Calculated properties

formula  symmetry  case  functional  result
Ga₂NP  P3m1, trigonal  S incorporated on the N sublattice (S_N), 11.1% S doping, -2% biaxial strain in the (0001) plane  PBE  unit-cell parameter a 3.484 Å; c-axis length 6.015 Å; mean distance between the dopant and its 4 nearest neighbours 2.418 Å; change in average atomic volume 1.006 %
ordered In₀.₅Ga₀.₅Se₀.₅Te₀.₅  -  ultrathin sheet  PBE  unit-cell parameter a 4.089 Å; out-of-plane distance between the outermost atoms 5.234 Å